Simulation summary

compound & space group & case & method & remark & highest zone-center phonon frequency [cm-1] \\
\hline
Al$_7$P$_4$As$_2$Sb & R3m & - & PET-OMat-S (machine-learned potential) & without LO-TO splitting & 448 \\
ZnSn$_2$C$_3$N$_6$ & C2/m & under an applied pressure of 16 GPa & PBEsol & without LO-TO splitting & 2045 \\
monoclinic InGaAl2N4 & C2/m, no. 12 & - & r²SCAN & without LO-TO splitting & 708 \\
kesterite-type Ag2ZnGeS4 & - & - & PET-MAD-S 1.6 (machine-learned potential) & without LO-TO splitting & 355 \\